Crystal	Symmetry	Case	Functional	E_vac − E_VBM [eV]
IrP₂ (iridium diphosphide)	P2₁/c, no. 14	(010) slab, d_slab = 11.6 Å	HISS	5.63